Calculated properties

With r2SCAN+rVV10, we obtain for CsTiPS5 (P-1) an average Bader charge of Cs of 0.83 e, an average Bader charge of Ti of 1.86 e, an average Bader charge of P of 1.68 e and an average Bader charge of S of -0.87 e.

With r2SCAN+rVV10, we obtain for Sr2Sn2As2P (C2/m) an average Bader charge of Sr of 1.46 e, an average Bader charge of Sn of 0.47 e, an average Bader charge of As of -1.22 e and an average Bader charge of P of -1.43 e.

With DFT (r2SCAN), we obtain for Pr2O2Te (I4/mmm) an average Bader charge of Pr of 2.08 e, an average Bader charge of O of -1.40 e and an average Bader charge of Te of -1.36 e.

Calculations on SrPdAlSi2 (I-4m2) with DFT (r2SCAN) yield an average Bader charge of Sr of 1.33 e, an average Bader charge of Pd of -0.89 e, an average Bader charge of Al of 1.78 e and an average Bader charge of Si of -1.11 e.

With DFT (r2SCAN), we obtain for La2RhAl3 (R-3m) an average Bader charge of La of 1.14 e, an average Bader charge of Rh of -1.84 e and an average Bader charge of Al of -0.14 e.

Calculations on HgCd3Te4 (P-4m2) with r2SCAN+rVV10 yield an average Bader charge of Hg of 0.18 e, an average Bader charge of Cd of 0.60 e and an average Bader charge of Te of -0.50 e.

Calculations on Sr2Cu4Sn3Ge (P-4m2) with DFT (r2SCAN) yield an average Bader charge of Sr of 1.38 e, an average Bader charge of Cu of -0.37 e, an average Bader charge of Sn of -0.29 e and an average Bader charge of Ge of -0.42 e.

Calculations on C22H40N10O8 (P-1) with r2SCAN+rVV10 yield an average Bader charge of C of 0.49 e, an average Bader charge of H of 0.32 e, an average Bader charge of O of -1.27 e and an average Bader charge of N of -1.34 e.

With DFT (r2SCAN), we obtain for La8GaSn2 (C2/m) an average Bader charge of La of 0.71 e, an average Bader charge of Ga of -1.91 e and an average Bader charge of Sn of -1.89 e.

Calculations on Ti6PtSb2 (P-62m) with DFT (r2SCAN) yield an average Bader charge of Ti of 1.09 e, an average Bader charge of Pt of -2.74 e and an average Bader charge of Sb of -1.90 e.

With DFT (r2SCAN), we obtain for Pd8CuSi2 (C2/m) an average Bader charge of Pd of -0.30 e, an average Bader charge of Cu of 0.20 e and an average Bader charge of Si of 1.10 e.

With DFT (r2SCAN), we obtain for Sc5Mg4Zn2 (Pbam) an average Bader charge of Sc of 1.11 e, an average Bader charge of Mg of -0.06 e and an average Bader charge of Zn of -2.65 e.

With DFT (r2SCAN), we obtain for SrLa2MgRh (P4/mmm) an average Bader charge of Sr of 0.90 e, an average Bader charge of La of 0.66 e, an average Bader charge of Mg of 0.83 e and an average Bader charge of Rh of -3.00 e.

Calculations on Ba2ZnRuO6 (Fm-3m) with DFT (r2SCAN) yield an average Bader charge of Ba of 1.60 e, an average Bader charge of Zn of 1.42 e, an average Bader charge of Ru of 2.19 e and an average Bader charge of O of -1.14 e.

With DFT (r2SCAN), we obtain for TiO(SO4) (C2/c) an average Bader charge of Ti of 2.40 e, an average Bader charge of S of 4.14 e and an average Bader charge of O of -1.31 e.

With DFT (r2SCAN), we obtain for Ca3Au9Sb2 (Immm) an average Bader charge of Ca of 1.50 e, an average Bader charge of Au of -0.57 e and an average Bader charge of Sb of 0.30 e.